In4SbP3 (P-43m) by r²SCAN -> lowest Γ-point phonon frequency excluding acoustic modes (imaginary reported as negative) 56.40 cm⁻¹
B5P4Sb (Imm2) by PET-MAD-S 1.6 (machine-learned potential) -> lowest Γ-point phonon frequency excluding acoustic modes (imaginary reported as negative) 146.3 cm⁻¹
In2GaPAs2 (Imm2) by PET-OMat-S (machine-learned potential) -> lowest Γ-point phonon frequency excluding acoustic modes (imaginary reported as negative) 52.44 cm⁻¹
CsK3 (Fm-3m) by r²SCAN -> lowest Γ-point phonon frequency excluding acoustic modes (imaginary reported as negative) 44.98 cm⁻¹
Ge2Sc2Te5 (P-3m1) by rVV10 -> lowest Γ-point phonon frequency excluding acoustic modes (imaginary reported as negative) -28.85 cm⁻¹
B4 magnesia, biaxial ε∥ = -3%, (11-20) plane by MACE-MPA-0 (machine-learned potential) -> lowest Γ-point phonon frequency excluding acoustic modes (imaginary reported as negative) 181.5 cm⁻¹
Al4P3As (Cm) by GFN1-xTB (tight binding) -> lowest Γ-point phonon frequency excluding acoustic modes (imaginary reported as negative) 72.86 cm⁻¹
ScBi2SbSe6 (R3m) by PET-OMAD-S+D3(BJ) (machine-learned potential) -> lowest Γ-point phonon frequency excluding acoustic modes (imaginary reported as negative) 25.75 cm⁻¹
SiGe (R-3m), [11-20] axis strained uniaxially by +2% by Tersoff (force field) -> lowest Γ-point phonon frequency excluding acoustic modes (imaginary reported as negative) 139.6 cm⁻¹
magnesium germanium nitride (P3m1) by PET-MAD-S 1.6 (machine-learned potential) -> lowest Γ-point phonon frequency excluding acoustic modes (imaginary reported as negative) 171.9 cm⁻¹
SnSi3C4 (P-43m), uniaxial [111] strain of -3.6%, laterally clamped by LDA -> lowest Γ-point phonon frequency excluding acoustic modes (imaginary reported as negative) 222.2 cm⁻¹, average high-frequency dielectric constant 7.815, n∞ (orientational average) 2.796
TaScS2 (P-6m2) by PBEsol -> lowest Γ-point phonon frequency excluding acoustic modes (imaginary reported as negative) -70.04 cm⁻¹
Ga3AlAs4 (P-4m2), biaxial ε∥ = -1%, (001) plane by PET-OMat-S (machine-learned potential) -> lowest Γ-point phonon frequency excluding acoustic modes (imaginary reported as negative) 63.99 cm⁻¹
γ-CuTi-type TiAg, [100] axis strained uniaxially by -0.75% by PBEsol -> lowest Γ-point phonon frequency excluding acoustic modes (imaginary reported as negative) 96.39 cm⁻¹
TeSe (P3221), biaxial ε∥ = +1.6%, (0001) plane by PET-OMat-S+D3(BJ) (machine-learned potential) -> lowest Γ-point phonon frequency excluding acoustic modes (imaginary reported as negative) 39.01 cm⁻¹
tetragonal rutile stannic oxide, biaxial ε∥ = +0.75%, (110) plane by PBEsol -> lowest Γ-point phonon frequency excluding acoustic modes (imaginary reported as negative) 112.2 cm⁻¹